Simulation summary

According to TPSS, NiTi austenite has a calculated electronic band gap of 0.00 eV. Measurements on it find a band gap of 0 eV (austenite, metallic, no gap). At the DFT (PBEsol) level, trigonal ZrSi7C8 in No. 156 shows a calculated electronic band gap of 0.81 eV. According to BLYP+U, Ce2TiO6 in P-3m1 (on the lattice of Ce2ZrO6) has a calculated electronic band gap of 1.28 eV. According to DFT (PBEsol), hexagonal SnC6 in No. 191 (remark: doubtful: it relaxed to a cell whose proportions differ from the given one's by over 8%) has a calculated electronic band gap of 0.00 eV.